Calculated properties

According to PET-OMAD-S (machine-learned potential), monoclinic ordered Mg$_{0.5}$Zn$_{0.5}$SiN$_2$ (Pc) has a ΔE$_{mix}$ vs. Pna21 ZnSiN$_2$ and Pna21 MgSiN$_2$ of -3.768 meV/atom.